DFT results

Calculations on LaGaAs2 (Pnma) with hybrid DFT (HSE06) yield a formation energy of -0.96 eV per atom.
With r2SCAN+rVV10, we obtain for CsZr₃Te₂ (P4/nmm) a formation energy of -0.82 eV per atom.
With DFT-PBEsol, we obtain for RbSr₂I₅ (I4/mcm) a shear modulus of 9 GPa and a Young's modulus of 22 GPa.
With r2SCAN+rVV10, we obtain for HgZnIn₄Se₈ (F4̄3m) a density of 6.30 g/cm³, an energy above competing phases of 23 meV/atom and a cohesive energy of 3.11 eV/atom.
With DFT (r2SCAN), we obtain for Li₂BaMg₂SiTe₂ (R3̄m) a volume of 27.2 Å³ per atom.
Calculations on K₃Ba₃NbO₇ (R3) (ion: H, by: interstitial, directions: 1) with HSE06 (on a learned potential's structures, which DFT didn't relax again where its forces were small, with any size correction from that potential's own relaxations, and in HSE06's lattice) yield a migration barrier for interstitial H along the easiest path, by HSE06 of 0.75 eV.
Calculations on NaCa₃Mn₄HSi₈O₂₃(11̄0) surface (P1) with r2SCAN+U yield a surface energy of 0.83 J/m².
With DFT (r2SCAN), we obtain for YZr₂N₅ (P4/mmm) a shear modulus of 70 GPa and a Young's modulus of 185 GPa.
With DFT (r2SCAN), we obtain for Pd3AuS4 (Cmmm) a density of 6.83 g/cm³, an energy above competing phases of 22 meV/atom, a cohesive energy of 3.80 eV/atom and a states at Fermi level of 0.29 per eV per atom.
Calculations on Mg₃Co₂F₁₂ (P4̄2₁m) with DFT (r2SCAN) yield a largest atomic moment of 3.04 μB, a magnetisation of 0.00 T and a lead of parallel spins over the best other order of -46 meV per magnetic atom.
With DFT (r2SCAN), we obtain for IrInSn (F4̄3m) a magnetic moment of 0.00 μB per atom.
Calculations on Zr₂Co₃Sn₂ (P4̄m2) with DFT (r2SCAN) (remark: the magnetic order is undecided) yield a magnetic moment of 0.00 μB per atom.
With DFT (r2SCAN), we obtain for Nb₂GaN (Cmcm) a magnetic moment of 0.00 μB per atom.
With DFT (r2SCAN), we obtain for YZn12 (I4/mmm) a density of 7.40 g/cm³, an energy above competing phases of 0 meV/atom, a cohesive energy of 1.89 eV/atom and a states at Fermi level of 0.18 per eV per atom.
Calculations on SnGe2 (Imm2) with DFT (r2SCAN) yield a magnetic moment of 0.00 μB per atom.
Calculations on the (001) surface of Tl2Ti2O5 (C2/m) with r2SCAN+U+rVV10 yield an ionization energy of 5.43 eV.